Computed values

formula, space group, system, functional, remark, result
LaAg2Zn2, -, "(100) film, about 8 Å thick (on the ordered crystal's own axes)", HSE06, -, calculated band gap 0.00 eV
YAgSnTe3, P21/m, "(100) surface, 8.5 Å film", HSE06, -, mean distance to the nearest neighbour 2.895 Å; distance between the film's outermost nuclei 8.831 Å; shortest distance between two atoms 2.801 Å
Hf3TaS2Te5Se, Pm, -, HSE06+D3(BJ), -, calculated band gap 0.00 eV
Y2CuGa, P4/mmm, "(110) surface, 4.9 Å film", PBEsol, -, surface energy 1.16 J/m²
VW7Mo4Pd4, I4mm, -, r2SCAN, -, calculated band gap 0.00 eV
NbAlC, P4/nmm, -, PBEsol, -, density of states within about 0.2 eV of the Fermi level 0.447 states/eV per atom
Cr6AlP, Pm-3, "neutral aluminum vacancy defect (Vac_Al), 32-atom simulation cell", r2SCAN, -, mean outward shift of the defect site's first shell of neighbours -0.087 Å; largest shift of a host atom 0.087 Å
Y2Ta2C3 (0 0 1) surface, C2/m, 10.9 Å slab, HSE12s, -, density of states within about 0.2 eV of the Fermi level 0.343 states/eV per atom
ZnIn5Te8, C2, "neutral tellurium vacancy defect (Vac_Te) (site 4 of 4), 28-atom simulation cell", HSE06, -, density of states within about 0.4 eV of the Fermi level 0.040 states/eV per atom
FeCr2Se4, C2/m, "(010) surface, 5.4 Å film", r2SCAN, -, density of states within about 0.2 eV of the Fermi level 0.355 states/eV per atom; spin polarisation near the Fermi level 14.03 %; largest spin moment on one atom 3.494 μB
CrAu6In, P4/mmm, "neutral antisite gold on the indium sublattice (Au_In), 32-atom cell, chemical potentials of the pure elements", r2SCAN, not the ground state, formation energy 0.36 eV
Hf5N4, I4/m, "(100) surface, 10.6 Å film", HSE06, -, work function 2.73 eV